DFT results

## amorphous SiO₂ with 4.1 OH/nm², reaction O-[C3H9Si]* + ZrCl4 → O-ZrCl3* + [C3H9Si]Cl at a full inhibitor layer of (dimethylamino)trimethylsilane (bound by SiMe3(NMe2) + H* → SiC3H9* + C2H7N; 2.8 per nm²), less one molecule per cell,, A = 1.45 nm² per cell
ωB97M-V//r2SCAN+rVV10 results
remark: not checked against measurements; one patch of a glass that a learned potential made; the slab has a lower form
apparent activation energy relative to the separated reactants: 0.45 eV
barrier height measured from the adsorbed state: 1.50 eV
reaction energy before product desorption, relative to the separated reactants: -0.93 eV
ΔE_rxn (separated reactants → separated products): -0.29 eV